Crystal; Space group; Case; Theory; Remark; Result
epsilon-FeSi; P213; -; r²SCAN+rVV10; -; V/N 11 Å³/atom
KLi6BiO6; R-3m, #166; +1% axial strain in the [1-100] direction; PBE; doubtful; m_h* (harmonic average over directions) 1.742 m₀
ordered Mg0.75Zn0.25O; P4/mmm, #123; -; PBEsol; -; V/N 9 Å³/atom
VSn2; P6422; +3.6% uniaxial strain along [0001], other dimensions held; PW91; -; "D(E) averaged from about 0.2 eV below to about 0.2 eV above E_F 0.644 states/eV per atom; spin polarization near the Fermi level 20.11 %; maximum site-projected spin moment 0.777 μ_B"